With LDA, we obtain for Ga/Y co-doped zinc-blende AlN (16.7% Ga and 16.7% Y, as fractions of cation sites) (stress-free, one quasi-random Al32Ga8Y8N48 cell) (remark: not checked against measurements) a cell length a of 4.496 Å. With r²SCAN+rVV10//rev-vdW-DF2, we obtain for the reaction Zr(CH3)F3* + H* → ZrF3* + CH4* on Al-terminated D023-ZrAl3(110) (remark: the same calculation in rev-vdW-DF2 missed its lab check; the saddle is only one stage's, and another may be higher; DFT didn't follow the whole path) a reaction barrier referenced to the separately adsorbed reactants of 0.95 eV. With r²SCAN, we obtain for an aluminum–fluorine defect pair (Al_Si–F_i) in 4H-SiC (on the hexagonal site of Si, net spin 1 μB at charge -1 and 0 μB at charge -2) (remark: one charge is never the lowest (negative U); the pair isn't bound at some charges; this method missed its lab check) a transition level ε(−1/−2) measured from the VBM of 0.77 eV and a transition level ε(−1/−2) measured down from the CBM of 1.83 eV. With a mean-field microkinetic model on r²SCAN+rVV10//rev-vdW-DF2 (worse than guessing on published processes), we obtain for thermal ALD of Cu on Cu(111) from [Cu(iPr-amd)]2, then NH3, then H2 (doses: 10 Pa for 2 s then 100 Pa for 10 s then 100 Pa for 10 s, with 5 s purges, iPr-amd: N,N'-diisopropylacetamidinate) (remark: this model missed its lab check; the precursor already loosens a ligand as it lands; the model has no sink for the precursor's carbon, so any that stays limits growth; unlimited, CVD-like growth from an endless supply of gas, with solid C favoured) a net Cu gain per ALD cycle at a substrate temperature of 300 °C of 110000 atoms/nm² and a net Cu gain per ALD cycle at a substrate temperature of 400 °C of 200000 atoms/nm².